{"formula": "orthorhombic Bi3Mg3Ga2", "sg": "#69", "xc": "PET-MAD-S 1.6 (machine-learned potential)", "θ_D from the mean sound velocity [K]": 160.3}
{"formula": "tetragonal Rh4V3Ti", "sg": "#139", "xc": "MACE-MPA-0 (machine-learned potential)", "θ_D from the mean sound velocity [K]": 396.5}
{"formula": "orthorhombic Cu2Ba2S3O", "sg": "#69", "xc": "r2SCAN meta-GGA", "θ_D from the mean sound velocity [K]": 281.1}
{"formula": "MnV4PtC2", "sg": "Immm", "xc": "MACE-MPA-0 (machine-learned potential)", "θ_D from the mean sound velocity [K]": 442.9}
{"formula": "rhombohedral AlZnSbTe", "sg": "#160", "xc": "DFT (PBEsol)", "θ_D from the mean sound velocity [K]": 249.6}
{"formula": "monoclinic SnCu4SiS6", "sg": "#8", "xc": "r2SCAN meta-GGA", "θ_D from the mean sound velocity [K]": 337.0}
{"formula": "orthorhombic Y2GeSb", "sg": "#63", "xc": "DFT (PBEsol)", "θ_D from the mean sound velocity [K]": 292.2}
{"formula": "orthorhombic InWO4", "sg": "#65", "xc": "DFT (PBEsol)", "θ_D from the mean sound velocity [K]": 451.4}